Computed values

Within DFT-r2SCAN, triclinic Ba2CuTeO6(111) [No. 2] (Ba termination above O, from the bulk band edges) is found to have an ionisation energy of 4.22 eV.

A dilute Fe solute in NbP [I41md] was studied in DFT-r2SCAN (remark: it replaces Nb), where its ΔH_sol at saturation equals 1.63 eV, its volume change equals -3.2 Å³ per solute atom and its magnetic moment m of the solute equals 2.9 μ_B.

Within r2SCAN+rVV10 with HSE06 band edges, Na on W's site in 2H-WS2 [P63/mmc] (remark: further charges may be stable) is found to have a zero-phonon line for hole capture in charge state -2 of 0.97 eV, a Franck–Condon relaxation energy on hole trapping by the -2 charge state of 0.05 eV, a photoluminescence peak energy for radiative recombination of a valence-band hole with the defect in charge state -2 of 0.92 eV and a PL band width W(300 K) for hole capture by the -2 state of 0.12 eV.

I on Se's site in RbAgSe4 [P212121] (site 4a at 0.19 0.86 0.1) was studied in r2SCAN+rVV10 with HSE06 band edges, where its zero-phonon line for hole capture in charge state -1 equals 1.02 eV, its Franck–Condon relaxation energy on hole trapping by the -1 charge state equals 0.47 eV, its mean phonon energy ħω for hole capture at q = -1 equals 7 meV, its lower-bound Huang-Rhys factor for capture of a hole by the defect with charge -1 equals 69.4, its classical barrier ΔE_b for non-radiative hole capture in the -1 charge state equals 0.16 eV and its photoluminescence peak energy for radiative recombination of a valence-band hole with the defect in charge state -1 equals 0.55 eV.

Within DFT-HSE06, the Ga-Si pair (Ga_Zn–Si_Zn) in zinc oxide is found to have a binding energy for Fermi level at the valence band maximum (positive = bound) of -1.10 eV, a binding energy for Fermi level in the middle of the gap (positive = bound) of -1.10 eV, a binding energy for Fermi level at the conduction band minimum (positive = bound) of -1.10 eV and a binding energy for neutral pair from neutral constituents (positive = bound) of -1.10 eV.

Within r2SCAN with HSE06 band edges, the La self-interstitial (La_i) in orthorhombic La2TiO5 [No. 62] (remark: further charges may be stable) is found to have a zero-phonon line for hole capture in charge state +2 of 3.82 eV, a Franck–Condon relaxation energy on hole trapping by the +2 charge state of 0.80 eV, a mean phonon energy ħω for hole capture at q = +2 of 71 meV, a lower-bound Huang-Rhys factor for capture of a hole by the defect with charge +2 of 11.4, a classical barrier ΔE_b for non-radiative hole capture in the +2 charge state of 2.83 eV and a photoluminescence peak energy for radiative recombination of a valence-band hole with the defect in charge state +2 of 3.02 eV.

tetragonal BaPdSi3(001) [No. 107] (Ba termination above Si and, on the other side, Pd termination above 2 Si) was studied in DFT-r2SCAN, where its γ_avg equals 0.94 J m⁻² and its mean tensile surface stress τ (in-plane average) equals 0.8 N/m.

A H-site vacancy (V_H) in trigonal Sr2MgH6 [No. 164] (in equilibrium with the host's decomposition products) was studied in r2SCAN with HSE06 band edges, where its defect formation energy E^f for a mid-gap Fermi level equals 0.08 eV.

Within r2SCAN+rVV10 with HSE06 band edges, As on Se's site in Rb3GePSe7 [P-1] (site 2i at 0.04 0.93 0.69, in the growth that favours it most) is found to have a defect formation energy E^f for a mid-gap Fermi level of 1.02 eV.

O-site N (N_O) in orthorhombic SrZn2O3 [No. 71] (on the 4j site with fractional coordinates 0.5, 0, 0.2) was studied in r2SCAN with HSE06 band edges, where its free-to-bound emission linewidth at 300 K (electron capture in charge state 0) equals 0.55 eV.

Within r2SCAN+rVV10 with HSE06 band edges, S-site As (As_S) in monoclinic MgPSeS2 [No. 12] (remark: further charges may be stable) is found to have an unpaired electron number in the q = +3 state of 0.00, an unpaired electron number in the q = +1 state of 0.00, an unpaired electron number in the q = 0 state of 1 and an unpaired electron number in the q = -1 state of 0.00.

Within DFT-r2SCAN, the C-C pair (C_Si–C_i) in 4H-silicon carbide is found to have an ε(2+/+) − E_v of 0.77 eV, an ε(+/0) − E_v of 1.23 eV and an acceptor ionization energy (0/-) of 2.31 eV.